Computed values

When the transition state of the gas-phase protolysis Pt(CH3)(cod)I + HI → Pt(cod)I2 + CH4 (singlet path; cod: 1,5-cyclooctadiene) is calculated with ωB97X-D3(BJ), the d(H–C) of the forming bond is 1.44 Å and the H–C Mayer bond order (forming bond) is 0.34.
When the reaction O(g) → O(surface) on TiSi2(C54)(001), rearranged from the bare surface, at 0.6 adsorbed O per nm² (1.57 nm² cell) is calculated with rev-vdW-DF2//r2SCAN+rVV10 (remark: not checked against measurements; a rebuilt layer, which a real surface needn't reach), the cumulative average reaction energy up to this coverage, starting from zero is -7.47 eV.
We ran HSE06 on r2SCAN geometries on an O atom (neighbours Ga at 1.82 Å (which has 4 O), Ga at 2.00 Å (4 O), In at 2.16 Å (6 O), In at 2.31 Å (6 O); 2.33 Å from the defect) at an O vacancy holding one H (charge +1; as H on metal; the missing O was bonded to 1 In and 2 Ga; nearest metals Ga at 1.9 Å, In at 2.2 Å, Ga at 2.4 Å, Ga at 2.9 Å and Ga at 3.5 Å) in indium gallium oxide (amorphous, 1 In per 1 Ga) (remark: such values missed their lab check; a learned potential made the glass) and found that its C_Q (e²qQ/h) of ¹⁷O is -3.47 MHz and its asymmetry parameter η of the electric field gradient tensor is 0.13.
When H3PO4-assisted hydrolysis of the Si–N bond in the silicon nitride cluster model Si(NH2)F2-N(SiH3)2 in aqueous solution (3 further explicit waters, etchant at 1 mol/L, associative path) is calculated with B3LYP-D4/C-PCM (remark: this method missed its lab check; probably overstates the barrier, as another protonated group would leave first; another of the molecules may react from a side branch more easily; ωB97M-V's Si-N barriers are far below those from measured etch rates), the Gibbs free energy at 25 °C of the upper point relative to the lower point (points taken from the ωB97M-V barrier) is 41.5 kJ mol⁻¹.
We ran hybrid DFT (HSE06) on interstitial O near the interface of SiO2 on Si3N4 (0.5 Å into the amorphous SiO2 from interface 2, bonded to 2 Si at charge +2, bonded to 2 Si at charge -2, Fermi level at the VBM of amorphous Si3N4, against O2 molecules) (remark: one site in one model; includes a wider rearrangement of the stack; not checked against measurements) and found that its ΔH_f (q = +1) is -0.89 eV and its ΔH_f (q = 0) is 0.31 eV.
When aqueous-phase scission of the silicon–germanium bond in SiF3-Ge(GeH3)3 (a molecular model for SiGe) by the F⁻ ion (3 further explicit waters, etchant at 1 mol/L, associative path) is calculated with r2SCAN-D4/SMD//B3LYP-D4 (remark: this method missed its lab check), the free energy of intermediate INT4 relative to the separated reactants, cleaved bond and new group on the reacting centre, 25 °C is -17.3 kJ mol⁻¹, the TS5 Gibbs free energy w.r.t. reactants at infinite separation (H transfer, 25 °C) is -20.8 kJ mol⁻¹ and the ΔG_PC relative to isolated reactants (T = 25 °C) is -105.2 kJ mol⁻¹.
When Nb hopping between interstitial positions in NiSi in Pnma, orthorhombic (axes b < a < c) is calculated with DFT (r2SCAN) (remark: not checked against measurements), the relative energy of the true interstitial configuration, referenced to the most stable configuration with the atom on a host site is 1.37 eV.
We ran DFT (r2SCAN) on a Zn atom (bonded to 4 O; 3.87 Å from the defect) at an O vacancy (charge +2; the missing O was bonded to 1 Ga and 2 Zn; nearest metals Zn at 1.8 Å, Ga at 1.9 Å, Zn at 2.2 Å, Ga at 3.1 Å and Zn at 3.4 Å) in gallium zinc oxide (amorphous, 1 Ga per 2 Zn) (remark: such values missed their lab check; a learned potential made the glass; includes a lasting rearrangement of the glass) and found that its ⁶⁷Zn quadrupolar coupling constant C_Q is 20.5 MHz and its asymmetry parameter η of the electric field gradient tensor is 0.82.
We ran ωB97M-V/SMD//B3LYP-D4 on the oxidative reaction of the ClO⁻ ion with the Ge–Ge linkage of Ge(GeH3)2(OH)–GeH3 (a molecular model of germanium) in aqueous medium (3 further explicit waters, etchant at 1 mol/L, an alternative to the lowest path found, multistep oxidation) (remark: this method missed its lab check; rough, as a constrained structure stands in for a saddle; only the oxidant's O transfer was searched, and its Cl transfer may be much faster; ωB97M-V's barriers for Ge and SiGe are far above those from measured etch rates) and found that its activation free energy at 25 °C (largest rise from the reactants or any earlier minimum) is 96.5 kJ mol⁻¹.
We ran HISS on a vacant O site with NH introduced, located close to where amorphous SiO2 meets amorphous InGaZnO4 in model 2 (1.3 Å into the amorphous InGaZnO4 from interface 2) (remark: one site in one model; shallow levels aren't counted; the passivant doesn't stay bonded at the defect; the defect moves or rebonds away from this site; includes a wider rearrangement of the stack; a more oxidized form may be more stable) and found that its equilibrium charge state for E_F = E_VBM of a-InGaZnO4 is 6 e.
We ran DFT (r2SCAN) on polar orthorhombic (Pca21) ZrO2 with S on 3.12% of the anion sites (stress-free, Zr32O62S2 cell, uniform polarization reversal with the polar and spacer layers swapping roles) (remark: the same calculation in r2SCAN+rVV10 missed its lab check; real films switch at far lower fields) and found that its forward intrinsic coercive field (maximum-slope estimate from the switching path) is 11.0 MV/cm and its intrinsic E_c from the steepest slope of the path (backward) is 7.1 MV/cm.
When Al at the coincidence interface of W(001) with TiN(001) (one solute atom per 0.80 nm², matched at 8:9 surface cells, rotated by 45°, TiN strained by -0.2% and -0.2%) is calculated with DFT (PBEsol) (remark: not checked against measurements; an idealized interface, with no sites tried inside the TiN), the lowest segregation energy, referenced to a substitutional site in bulk W (negative values favour segregation) is -0.91 eV.